1. Ho4BS3 (Cmmm): DFT-r2SCAN shear modulus 67 GPa, Young's modulus 163 GPa
2. HgGa4P4Se (R3m): DFT-r2SCAN shear modulus 44 GPa, Young's modulus 111 GPa
3. Zr4Co2In4Sn (P2/m): DFT-r2SCAN shear modulus 63 GPa, Young's modulus 156 GPa
4. Zr3N (P6322): DFT-r2SCAN shear modulus 65 GPa, Young's modulus 170 GPa
5. yttrium(III) nitride (P63/mmc): r²SCAN+rVV10 shear modulus 55 GPa, Young's modulus 145 GPa
6. Fe2O2(TeO3) (P21/c): r²SCAN+U shear modulus 58 GPa, Young's modulus 146 GPa
7. BeSiP2 (I-42d): DFT-r2SCAN shear modulus 76 GPa, Young's modulus 183 GPa
8. CdZn3Se4 (P-43m): r²SCAN+rVV10 shear modulus 24 GPa, Young's modulus 64.5 GPa
9. Ag3SbS4 (I-42m): DFT-r2SCAN shear modulus 12 GPa, Young's modulus 33 GPa
10. CuMg2GaS4 (I-4): DFT-r2SCAN shear modulus 27 GPa, Young's modulus 72 GPa
11. alpha-distrontium divanadate (P-1): r²SCAN+U shear modulus 25 GPa, Young's modulus 67 GPa
12. FeVSbO6 (P42nm): r²SCAN+U shear modulus 114 GPa, Young's modulus 293 GPa
13. manganese(IV) selenite (P21/c): r²SCAN+U shear modulus 29 GPa, Young's modulus 70 GPa
14. Y2NICl2 (C2/m): r²SCAN+rVV10 shear modulus 15 GPa, Young's modulus 37 GPa
15. Fe4AlSi3 (R3): DFT-r2SCAN shear modulus 117 GPa, Young's modulus 289 GPa
16. C15 ZrW2: DFT-r2SCAN shear modulus 93 GPa, Young's modulus 245 GPa
17. CaMg2N2 (P-3m1): DFT-r2SCAN shear modulus 82 GPa, Young's modulus 198 GPa
18. ilmenite cadmium metatitanate (R-3): DFT-r2SCAN shear modulus 57 GPa, Young's modulus 153 GPa; vs expt.: CdTiO3 (perovskite, Pnma): shear modulus 98 GPa (isotropic aggregate value)
19. SbTe (P-3m1): r²SCAN+rVV10 shear modulus 22 GPa, Young's modulus 53 GPa
20. stannite Cu2CdSiTe4 (I-42m): r²SCAN+rVV10 shear modulus 24 GPa, Young's modulus 62 GPa
21. anti-Ruddlesden-Popper Sr4Sb2O (I4/mmm): r²SCAN+rVV10 shear modulus 32 GPa, Young's modulus 78 GPa
22. YBiTe3 (R3m): r²SCAN+rVV10 shear modulus 20 GPa, Young's modulus 48 GPa
23. kappa-Zr9Mo4O3: DFT-r2SCAN shear modulus 72 GPa, Young's modulus 189 GPa
24. Cr5O12 (Pbcn): r²SCAN+U shear modulus 51 GPa, Young's modulus 122 GPa
25. SrZrN2 (R-3m): DFT-r2SCAN shear modulus 117 GPa, Young's modulus 283 GPa
26. yttrium pentaphosphide (P21/m): DFT-r2SCAN shear modulus 46 GPa, Young's modulus 114 GPa
27. CaCu3Ge4O12 (Im-3): r²SCAN+U+rVV10 shear modulus 143 GPa, Young's modulus 358 GPa
28. Mg2Ge3O8 (C2/m): DFT-r2SCAN shear modulus 65 GPa, Young's modulus 171 GPa
29. LuHf2N (Cmmm): DFT-r2SCAN shear modulus 70 GPa, Young's modulus 175 GPa
30. Tb3Cu4Sn4 (Immm): r²SCAN+rVV10 shear modulus 55 GPa, Young's modulus 138 GPa
31. ordered ZnSe0.8S0.2 (R3m): r²SCAN+rVV10 shear modulus 31 GPa, Young's modulus 80 GPa
32. barium sulfhydrate (P-3m1): r²SCAN+rVV10 shear modulus 5 GPa, Young's modulus 14 GPa